{"formula": "ullmannite-type BiIrTe(0 0 1) slab", "case": "13.0 Å film", "xc": "HSE06 hybrid DFT", "VBM depth below vacuum [eV]": 4.9}
{"formula": "Mg3MnO4(1 0 0) slab", "sg": "I4/mmm, No. 139", "case": "6.4 Å film", "xc": "r²SCAN+rVV10", "remark": "not the ground state", "VBM depth below vacuum [eV]": 2.6}
{"formula": "F2O6P2Ti", "sg": "P-3m1, No. 164", "case": "sheet, 1 layer", "xc": "rVV10", "VBM depth below vacuum [eV]": 8.0}
{"formula": "LiCN4H2O", "case": "Si substituting for C (SiC) in a sheet, 1 in 4", "xc": "r2SCAN meta-GGA", "remark": "doubtful", "VBM depth below vacuum [eV]": 5.4}
{"formula": "CdMg2Se5Zn2(1 0 0) slab", "sg": "Imm2, No. 44", "case": "6.2 Å film", "xc": "N12", "VBM depth below vacuum [eV]": 5.6}
{"formula": "Hf2PtSe4Te2", "case": "sheet", "xc": "HISS", "remark": "doubtful", "VBM depth below vacuum [eV]": 5.5}
{"formula": "FeNb2O6(0 0 1) slab", "sg": "C2/m, No. 12", "case": "11.9 Å film", "xc": "LDA+U", "VBM depth below vacuum [eV]": 4.6}
{"formula": "Mo2S5Se3Sn2", "sg": "Cm, No. 8", "case": "sheet, 2 layers", "xc": "r²SCAN+D3(BJ)", "remark": "doubtful", "VBM depth below vacuum [eV]": 5.3}